DFT results

- amorphous InGaZnO4 of low density (5.24 g/cm³), Zn atom (bonded to 4 O; 2.91 Å from the defect) at interstitial H (charge -1; as H on metal; nearest metals Zn at 1.7 Å, Zn at 1.8 Å, Zn at 2.9 Å, In at 3.0 Å and Ga at 3.6 Å): HSE06 on r2SCAN geometries (remark: such values missed their lab check; a learned potential made the glass; usually not the lowest form at this charge; includes a lasting rearrangement of the glass) ⁶⁷Zn NQCC (C_Q) 24.1 MHz